{"compound": "rhombohedral Tl6TeO6", "space_group": "R-3, rhombohedral", "method": "r2SCAN", "one-dimensional rms displacement of Tl atoms at 298 K [Å]": 0.153, "one-dimensional rms displacement of Te atoms at 298 K [Å]": 0.103, "one-dimensional rms displacement of O atoms at 298 K [Å]": 0.135}
{"compound": "RuSb", "space_group": "Pnma", "method": "r2SCAN", "one-dimensional rms displacement of Ru atoms at 298 K [Å]": 0.079, "one-dimensional rms displacement of Sb atoms at 298 K [Å]": 0.074}
{"compound": "orthorhombic Ba2BiFeS5", "space_group": "Pnma, orthorhombic", "method": "r2SCAN+rVV10", "one-dimensional rms displacement of Ba atoms at 298 K [Å]": 0.107, "one-dimensional rms displacement of Bi atoms at 298 K [Å]": 0.111, "one-dimensional rms displacement of Fe atoms at 298 K [Å]": 0.098, "one-dimensional rms displacement of S atoms at 298 K [Å]": 0.111}
{"compound": "tetragonal LaOF", "method": "r2SCAN", "one-dimensional rms displacement of La atoms at 298 K [Å]": 0.068, "one-dimensional rms displacement of O atoms at 298 K [Å]": 0.082, "one-dimensional rms displacement of F atoms at 298 K [Å]": 0.103}
{"compound": "columbite-type MgNb2O6", "method": "r2SCAN", "one-dimensional rms displacement of Mg atoms at 298 K [Å]": 0.076, "one-dimensional rms displacement of Nb atoms at 298 K [Å]": 0.061, "one-dimensional rms displacement of O atoms at 298 K [Å]": 0.076}
{"compound": "tetragonal SrTa2O6", "space_group": "P4/mmm, tetragonal", "method": "r2SCAN", "one-dimensional rms displacement of Sr atoms at 298 K [Å]": 0.078, "one-dimensional rms displacement of Ta atoms at 298 K [Å]": 0.058, "one-dimensional rms displacement of O atoms at 298 K [Å]": 0.091}
{"compound": "Zn2ScSbO6", "space_group": "R3", "method": "r2SCAN", "one-dimensional rms displacement of Zn atoms at 298 K [Å]": 0.086, "one-dimensional rms displacement of Sc atoms at 298 K [Å]": 0.065, "one-dimensional rms displacement of Sb atoms at 298 K [Å]": 0.054, "one-dimensional rms displacement of O atoms at 298 K [Å]": 0.077}
{"compound": "cubic Ti3TaN4", "space_group": "Pm-3m, cubic", "method": "r2SCAN", "one-dimensional rms displacement of Ti atoms at 298 K [Å]": 0.064, "one-dimensional rms displacement of Ta atoms at 298 K [Å]": 0.055, "one-dimensional rms displacement of N atoms at 298 K [Å]": 0.059}
{"compound": "monoclinic K2MgZn2Se4", "space_group": "C2/m, monoclinic", "method": "r2SCAN+rVV10", "one-dimensional rms displacement of K atoms at 298 K [Å]": 0.142, "one-dimensional rms displacement of Mg atoms at 298 K [Å]": 0.161, "one-dimensional rms displacement of Zn atoms at 298 K [Å]": 0.127, "one-dimensional rms displacement of Se atoms at 298 K [Å]": 0.113}
{"compound": "garnet-type Sr3Cr2Ge3O12", "method": "r2SCAN+U", "one-dimensional rms displacement of Sr atoms at 298 K [Å]": 0.072, "one-dimensional rms displacement of Cr atoms at 298 K [Å]": 0.058, "one-dimensional rms displacement of Ge atoms at 298 K [Å]": 0.058, "one-dimensional rms displacement of O atoms at 298 K [Å]": 0.073}
{"compound": "rhombohedral InAl3(BO3)4", "space_group": "R32, rhombohedral", "method": "r2SCAN", "one-dimensional rms displacement of In atoms at 298 K [Å]": 0.067, "one-dimensional rms displacement of Al atoms at 298 K [Å]": 0.057, "one-dimensional rms displacement of B atoms at 298 K [Å]": 0.062, "one-dimensional rms displacement of O atoms at 298 K [Å]": 0.068}
{"compound": "orthorhombic Cs2PdAs2", "space_group": "Cmcm, orthorhombic", "method": "r2SCAN+rVV10", "one-dimensional rms displacement of Cs atoms at 298 K [Å]": 0.165, "one-dimensional rms displacement of Pd atoms at 298 K [Å]": 0.136, "one-dimensional rms displacement of As atoms at 298 K [Å]": 0.144}
{"compound": "KCr5S8", "space_group": "C2/m", "method": "r2SCAN", "one-dimensional rms displacement of K atoms at 298 K [Å]": 0.222, "one-dimensional rms displacement of Cr atoms at 298 K [Å]": 0.077, "one-dimensional rms displacement of S atoms at 298 K [Å]": 0.080}
{"compound": "tetragonal Ti4O5", "space_group": "I4/m, tetragonal", "method": "r2SCAN+U", "one-dimensional rms displacement of Ti atoms at 298 K [Å]": 0.061, "one-dimensional rms displacement of O atoms at 298 K [Å]": 0.069}
{"compound": "cubic Ba4Ga6O12S", "space_group": "I-43m, cubic", "method": "r2SCAN", "one-dimensional rms displacement of Ba atoms at 298 K [Å]": 0.108, "one-dimensional rms displacement of Ga atoms at 298 K [Å]": 0.084, "one-dimensional rms displacement of O atoms at 298 K [Å]": 0.125, "one-dimensional rms displacement of S atoms at 298 K [Å]": 0.128}
{"compound": "orthorhombic CuZnPtO4", "space_group": "Imma, orthorhombic", "method": "r2SCAN", "one-dimensional rms displacement of Cu atoms at 298 K [Å]": 0.074, "one-dimensional rms displacement of Zn atoms at 298 K [Å]": 0.078, "one-dimensional rms displacement of Pt atoms at 298 K [Å]": 0.056, "one-dimensional rms displacement of O atoms at 298 K [Å]": 0.076}